DFT results

compound; space group; system; theory; electron affinity [eV]
Sr3SiCl2 (010) surface; Immm, orthorhombic; 13.2-Å-thick slab; r2SCAN meta-GGA; 1.29
Cs2AgCl (001) surface; Cmcm, orthorhombic; 9.8-Å-thick slab; r2SCAN meta-GGA; 1.56
Hf2SSe3; P2_1/m, monoclinic; two-dimensional crystal, 2 ML; HSE06+D3(BJ); 4.85
NaCaP (110) surface; F-43m, cubic; 9.5-Å-thick slab; optB88-vdW; 2.79